Simulation summary

At the HSE06 ΔSCF on r2SCAN+rVV10 geometries level, a C atom (in C5H5Co; bonded to H, 2 C and Co; one of 5 alike) of the adsorbed product of the step Si-H* + CoCp2 → Si-Co(C5H5)* + CpH on hydrogen-passivated Si(100)-2×1 surface with a single H on every dimer atom (coverage 0.85 per nm²) (remark: not checked against measurements; the product may have lower forms; less sure, as electrons probably drifted into a level that the hole pulls down) shows a core-level C 1s binding-energy shift (relative to C bonded to 4 H in gaseous CH4) of -1.47 eV.
According to B2GP-PLYP-D3(BJ)//ωB97X-D3(BJ), the electron-induced dipolar dissociation of gaseous MoHCl3 into Cl⁻ and MoHCl2⁺ (remark: not checked against measurements) has a thermochemical threshold energy at 0 K of 9.12 eV.
At the transition-state theory on r2SCAN+rVV10 level, the reaction HfCp2Cl2 → C10H9Cl2Hf* + H* (by C-H scission; HfCp2Cl2 = dichlorobis(cyclopentadienyl)hafnium) at a full inhibitor layer of acetylacetone (enol) (bound by Hacac → C5H7O2* + ½ H2; 2.5 per nm²) on clean Ru(0001) surface (1.57 nm² cell, gas at 10 Pa) (remark: not checked against measurements; an unconfirmed saddle; assumes that the H is carried off; the inhibitors move aside, over an unknown barrier; with estimated vibrations) shows a log10 of the net rate per site in s⁻¹, ignoring competing reactions (150 °C) of -9.3, a log10 of the net rate per site in s⁻¹, ignoring competing reactions (250 °C) of -7.8 and a log10 of the net rate per site in s⁻¹, ignoring competing reactions (350 °C) of -6.8.
According to LAK on r2SCAN geometries, an O atom (bonded to 2 In and 1 Ga; 3.19 Å from the defect) at an O vacancy holding two H (charge +2; as one H on metal and a hydroxyl; the missing O was bonded to 2 In, 1 Ga and 1 Zn; nearest metals In at 1.6 Å, Ga at 2.4 Å, In at 2.5 Å, Zn at 2.8 Å and In at 3.7 Å) in amorphous In-Ga-Zn-O (In:Ga:Zn = 4:1:1) (remark: such values missed their lab check; a learned potential made the glass) has a quadrupole coupling C_Q of ¹⁷O of 4.56 MHz.
At the r2SCAN level, a H–Ge defect pair (H_i–Ge_Al) in corundum (Al2O3) (charge 0, C3 symmetry, local vibrational mode: the 2nd highest of 2, a bend or wag of H across its bond to Ge, 2-fold degenerate) shows an isotope shift of the harmonic wavenumber (D in place of the defect's H) of -328.5 cm-1 and a harmonic H/D wavenumber ratio (D in place of the defect's H) of 1.350.
According to ωB97M(2)//ωB97M-V, the gas-phase reaction SbI3 + NH3 → SbI2(NH2) + HI (remark: not checked against measurements; the saddle lies below the separated products; the barrier from the reactants' complex may be much higher) has an activation enthalpy at 298 K (one step, from separated reactants) of 72.0 kJ/mol.
According to r2SCAN-D4//ωB97X-D3(BJ), gaseous SbH2(OiPr) (name: dihydrido(isopropoxo)antimony) (remark: not checked against measurements) has a vertical ionization energy of 9.26 eV, an adiabatic electron affinity of 0.29 eV and an anion vertical detachment energy of 1.61 eV.
According to r2SCAN+rVV10, a shorted capacitor of wurtzite AlN (0001) between SrO-ended SrMoO3(001) electrodes (8 cation planes thick, cubic perovskite SrMoO3 strained to fit the film, single domain, planes counted from the interface that the polarization points away from) (remark: not checked against measurements; an electrode reconstructed; an interface reacted) has an out-of-plane polar cation-anion offset in cation plane 1 of 0.87 Å, an out-of-plane polar cation-anion offset in cation plane 2 of 0.52 Å, an out-of-plane polar cation-anion offset in cation plane 3 of 0.52 Å, an out-of-plane polar cation-anion offset in cation plane 4 of 0.53 Å, an out-of-plane polar cation-anion offset in cation plane 5 of 0.52 Å and an out-of-plane polar cation-anion offset in cation plane 6 of 0.52 Å.
At the TASK level, an O vacancy with 2 of its neighboring O swapped for 2 N, near the a-HfO2/a-In3GaZn2O8 interface (0.5 Å into the amorphous In3GaZn2O8 from interface 1) (remark: one site in one model; a metastable level in HSE06; the glass itself may hold the carrier; the same calculation in HSE06 missed its lab check) shows a transition level above valence band of amorphous In3GaZn2O8 (+1/0) of 0.47 eV, a transition level above valence band of amorphous In3GaZn2O8 (0/-1) of 1.48 eV and a transition level above valence band of amorphous In3GaZn2O8 (-1/-2) of 1.36 eV.
According to HSE06 on r2SCAN geometries, GaAs (F-43m) (in uniaxial strain normal to (111), lateral lattice held) (remark: not checked against measurements; in r2SCAN an instability sets in before the peak) has an ideal strength in uniaxial strain (estimated at r2SCAN's peak strain) of 12.7 GPa.
At the r2SCAN+rVV10 level, a zero-bias MIM junction of FE Hf0.5Zr0.5O2(111) (Pca2_1) with Ru(0001) on both sides (6 cation planes thick, ordered alloy, hcp Ru strained to fit the film, abrupt single-domain model, polarization counted from cubic fluorite, polarized from bottom to top, with one added H atom just above cation plane 4 from the bottom (by its place in the cubic fluorite), one per 45 Å², neutral cell, planes counted from the interface that the polarization points away from) (remark: not checked against measurements) shows an out-of-plane polar cation-anion offset in cation plane 1 of 0.13 Å, an out-of-plane polar cation-anion offset in cation plane 2 of 0.16 Å, an out-of-plane polar cation-anion offset in cation plane 3 of 0.15 Å, an out-of-plane polar cation-anion offset in cation plane 4 of 0.15 Å, an out-of-plane polar cation-anion offset in cation plane 5 of 0.27 Å and an out-of-plane polar cation-anion offset in cation plane 6 of 0.33 Å.
At the r2SCAN level, an O–N defect pair (O_i–N_C) in 4H-SiC (P63mc) (4H polytype, charge -1, Cs symmetry, atom: the defect's N, with 4 Si as neighbours) (remark: further local modes may be missing) shows a single-atom (Einstein) wavenumber (stiffest axis, with all other atoms held) of 777 cm-1, a single-atom (Einstein) wavenumber (middle axis, with all other atoms held) of 683 cm-1 and a single-atom (Einstein) wavenumber (softest axis, with all other atoms held) of 440 cm-1.